According to a collision-limit estimate on PBE0-D3(BJ), the gas-phase reaction Sr(NH2)2 → Sr(NH2) + NH2 (remark: not checked against measurements) has a log10 of an upper bound on the high-pressure rate constant in s⁻¹ at 200 °C of -15.1, a log10 of an upper bound on the high-pressure rate constant in s⁻¹ at 300 °C of -9.6 and a log10 of an upper bound on the high-pressure rate constant in s⁻¹ at 400 °C of -5.7.
According to a collision-limit estimate on CCSD(T)//PBE0-D3(BJ), the gas-phase reaction AlMe2(nBu) → AlMe2 + nBu (remark: not checked against measurements) has a log10 of an upper bound on the high-pressure rate constant in s⁻¹ at 200 °C of -16.3, a log10 of an upper bound on the high-pressure rate constant in s⁻¹ at 300 °C of -9.9 and a log10 of an upper bound on the high-pressure rate constant in s⁻¹ at 400 °C of -5.5.
According to a collision-limit estimate on PBE0-D3(BJ), the gas-phase reaction ZrCl(OMe)3 → ZrCl(OMe)2 + OMe (remark: not checked against measurements) has a log10 of an upper bound on the high-pressure rate constant in s⁻¹ at 200 °C of -30.2, a log10 of an upper bound on the high-pressure rate constant in s⁻¹ at 300 °C of -21.4 and a log10 of an upper bound on the high-pressure rate constant in s⁻¹ at 400 °C of -15.2.
According to a collision-limit estimate on r²SCAN-D4//PBE0-D3(BJ), the gas-phase reaction BBr3(thf) → BBr3 + THF (thf: tetrahydrofuran) (remark: not checked against measurements) has a log10 of an upper bound on the high-pressure rate constant in s⁻¹ at 200 °C of 10.9 and a log10 of an upper bound on the high-pressure rate constant in s⁻¹ at 300 °C of 12.3.
According to a collision-limit estimate on ωB97M-V//PBE0-D3(BJ), the gas-phase reaction RhBr3 → RhBr2 + Br (remark: not checked against measurements; unsure, as CCSD(T) disagrees; a ground state's spin is unsure) has a log10 of an upper bound on the high-pressure rate constant in s⁻¹ at 200 °C of -0.8, a log10 of an upper bound on the high-pressure rate constant in s⁻¹ at 300 °C of 2.2 and a log10 of an upper bound on the high-pressure rate constant in s⁻¹ at 400 °C of 4.3.
At the a collision-limit estimate on r²SCAN-D4//PBE0-D3(BJ) level, the gas-phase reaction HfF4(NCMe) → HfF4 + MeCN (NCMe: acetonitrile) (remark: not checked against measurements) shows a log10 of an upper bound on the high-pressure rate constant in s⁻¹ at 200 °C of 8.5, a log10 of an upper bound on the high-pressure rate constant in s⁻¹ at 300 °C of 10.0 and a log10 of an upper bound on the high-pressure rate constant in s⁻¹ at 400 °C of 11.0.
According to a collision-limit estimate on PBE0-D3(BJ), the gas-phase reaction AsH2(SMe) → AsH2 + SMe (remark: not checked against measurements) has a log10 of an upper bound on the high-pressure rate constant in s⁻¹ at 200 °C of -8.5, a log10 of an upper bound on the high-pressure rate constant in s⁻¹ at 300 °C of -3.9 and a log10 of an upper bound on the high-pressure rate constant in s⁻¹ at 400 °C of -0.7.
According to a collision-limit estimate on r²SCAN-D4//PBE0-D3(BJ), the gas-phase reaction PMe2(CF3) → PMe2 + CF3 (remark: not checked against measurements) has a log10 of an upper bound on the high-pressure rate constant in s⁻¹ at 200 °C of -12.8, a log10 of an upper bound on the high-pressure rate constant in s⁻¹ at 300 °C of -7.2 and a log10 of an upper bound on the high-pressure rate constant in s⁻¹ at 400 °C of -3.3.
According to a collision-limit estimate on PBE0-D3(BJ), the gas-phase reaction AlMe2(SiH3) → AlMe(SiH3) + Me (remark: not checked against measurements) has a log10 of an upper bound on the high-pressure rate constant in s⁻¹ at 200 °C of -17.8, a log10 of an upper bound on the high-pressure rate constant in s⁻¹ at 300 °C of -11.6 and a log10 of an upper bound on the high-pressure rate constant in s⁻¹ at 400 °C of -7.2.
At the a collision-limit estimate on r²SCAN-D4//PBE0-D3(BJ) level, the gas-phase reaction Al(CH2Ph)Cl2 → AlCl2 + CH2Ph (remark: not checked against measurements) shows a log10 of an upper bound on the high-pressure rate constant in s⁻¹ at 200 °C of -9.9, a log10 of an upper bound on the high-pressure rate constant in s⁻¹ at 300 °C of -4.8 and a log10 of an upper bound on the high-pressure rate constant in s⁻¹ at 400 °C of -1.2.
According to a collision-limit estimate on CCSD(T)//PBE0-D3(BJ), the gas-phase reaction InH2(NEtMe) → InH2 + NEtMe (remark: not checked against measurements) has a log10 of an upper bound on the high-pressure rate constant in s⁻¹ at 200 °C of -11.2, a log10 of an upper bound on the high-pressure rate constant in s⁻¹ at 300 °C of -6.0 and a log10 of an upper bound on the high-pressure rate constant in s⁻¹ at 400 °C of -2.4.
At the a collision-limit estimate on PBE0-D3(BJ) level, the gas-phase reaction Ru(allyl)2(CO)2 → Ru(allyl)(CO)2 + allyl (remark: not checked against measurements) shows a log10 of an upper bound on the high-pressure rate constant in s⁻¹ at 200 °C of -4.4, a log10 of an upper bound on the high-pressure rate constant in s⁻¹ at 300 °C of -0.1 and a log10 of an upper bound on the high-pressure rate constant in s⁻¹ at 400 °C of 3.0.
According to a collision-limit estimate on ωB97M(2)//PBE0-D3(BJ), the gas-phase reaction AuMe(NH3) → AuMe + NH3 (remark: not checked against measurements) has a log10 of an upper bound on the high-pressure rate constant in s⁻¹ at 200 °C of 3.0, a log10 of an upper bound on the high-pressure rate constant in s⁻¹ at 300 °C of 5.4 and a log10 of an upper bound on the high-pressure rate constant in s⁻¹ at 400 °C of 7.1.
At the a collision-limit estimate on ωB97M(2)//PBE0-D3(BJ) level, the gas-phase reaction GaMe2(dmp) → GaMe2 + dmp (dmp: 3-dimethylaminopropyl) (remark: not checked against measurements) shows a log10 of an upper bound on the high-pressure rate constant in s⁻¹ at 200 °C of -21.4, a log10 of an upper bound on the high-pressure rate constant in s⁻¹ at 300 °C of -14.0 and a log10 of an upper bound on the high-pressure rate constant in s⁻¹ at 400 °C of -8.8.
According to a collision-limit estimate on CCSD(T)//PBE0-D3(BJ), the gas-phase reaction SiCl3(OMe) → SiCl3 + OMe (remark: not checked against measurements) has a log10 of an upper bound on the high-pressure rate constant in s⁻¹ at 200 °C of -35.9, a log10 of an upper bound on the high-pressure rate constant in s⁻¹ at 300 °C of -26.3 and a log10 of an upper bound on the high-pressure rate constant in s⁻¹ at 400 °C of -19.6.
At the a collision-limit estimate on CCSD(T)//PBE0-D3(BJ) level, the gas-phase reaction In(NH2)2(NMe2) → In(NH2)2 + NMe2 (remark: not checked against measurements) shows a log10 of an upper bound on the high-pressure rate constant in s⁻¹ at 200 °C of -7.8, a log10 of an upper bound on the high-pressure rate constant in s⁻¹ at 300 °C of -3.1 and a log10 of an upper bound on the high-pressure rate constant in s⁻¹ at 400 °C of 0.3.
At the a collision-limit estimate on PBE0-D3(BJ) level, the gas-phase reaction Co(triaz)3 → Co(triaz)2 + triaz (triaz: 1,3-diisopropyltriazenido) (remark: not checked against measurements; the functionals disagree widely; a ground state's spin is unsure) shows a log10 of an upper bound on the high-pressure rate constant in s⁻¹ at 200 °C of 7.3, a log10 of an upper bound on the high-pressure rate constant in s⁻¹ at 300 °C of 10.5 and a log10 of an upper bound on the high-pressure rate constant in s⁻¹ at 400 °C of 12.7.
At the a collision-limit estimate on PBE0-D3(BJ) level, the gas-phase reaction WMeCl5 → WCl5 + Me (remark: not checked against measurements; spin-orbit coupling is treated only roughly) shows a log10 of an upper bound on the high-pressure rate constant in s⁻¹ at 200 °C of 7.4, a log10 of an upper bound on the high-pressure rate constant in s⁻¹ at 300 °C of 9.2 and a log10 of an upper bound on the high-pressure rate constant in s⁻¹ at 400 °C of 10.5.
At the a collision-limit estimate on ωB97M-V//PBE0-D3(BJ) level, the gas-phase reaction IF5 → IF4 + F (remark: not checked against measurements) shows a log10 of an upper bound on the high-pressure rate constant in s⁻¹ at 200 °C of -23.7, a log10 of an upper bound on the high-pressure rate constant in s⁻¹ at 300 °C of -16.4 and a log10 of an upper bound on the high-pressure rate constant in s⁻¹ at 400 °C of -11.3.
At the a collision-limit estimate on r²SCAN-D4//PBE0-D3(BJ) level, the gas-phase reaction InMe2(OAc) → InMe2 + OAc (remark: not checked against measurements) shows a log10 of an upper bound on the high-pressure rate constant in s⁻¹ at 200 °C of -26.2, a log10 of an upper bound on the high-pressure rate constant in s⁻¹ at 300 °C of -18.2 and a log10 of an upper bound on the high-pressure rate constant in s⁻¹ at 400 °C of -12.7.
At the a collision-limit estimate on ωB97M(2)//PBE0-D3(BJ) level, the gas-phase reaction Te(OH) → Te + OH (remark: not checked against measurements; spin-orbit coupling is treated only roughly) shows a log10 of an upper bound on the high-pressure rate constant in s⁻¹ at 200 °C of -12.6, a log10 of an upper bound on the high-pressure rate constant in s⁻¹ at 300 °C of -7.7 and a log10 of an upper bound on the high-pressure rate constant in s⁻¹ at 400 °C of -4.2.
At the a collision-limit estimate on ωB97M(2)//PBE0-D3(BJ) level, the gas-phase reaction Zr(tBu)(NMe2)3 → Zr(NMe2)3 + tBu (remark: not checked against measurements) shows a log10 of an upper bound on the high-pressure rate constant in s⁻¹ at 200 °C of -8.7, a log10 of an upper bound on the high-pressure rate constant in s⁻¹ at 300 °C of -3.7 and a log10 of an upper bound on the high-pressure rate constant in s⁻¹ at 400 °C of -0.1.
According to a collision-limit estimate on ωB97M(2)//PBE0-D3(BJ), the gas-phase reaction PH2(SiMe3) → PH2 + SiMe3 (remark: not checked against measurements) has a log10 of an upper bound on the high-pressure rate constant in s⁻¹ at 200 °C of -17.1, a log10 of an upper bound on the high-pressure rate constant in s⁻¹ at 300 °C of -11.0 and a log10 of an upper bound on the high-pressure rate constant in s⁻¹ at 400 °C of -6.7.
At the a collision-limit estimate on r²SCAN-D4//PBE0-D3(BJ) level, the gas-phase reaction Pd(allyl)(hfac) → Pd(hfac) + allyl (hfac: hexafluoroacetylacetonato) (remark: not checked against measurements) shows a log10 of an upper bound on the high-pressure rate constant in s⁻¹ at 200 °C of -12.6, a log10 of an upper bound on the high-pressure rate constant in s⁻¹ at 300 °C of -6.9 and a log10 of an upper bound on the high-pressure rate constant in s⁻¹ at 400 °C of -2.9.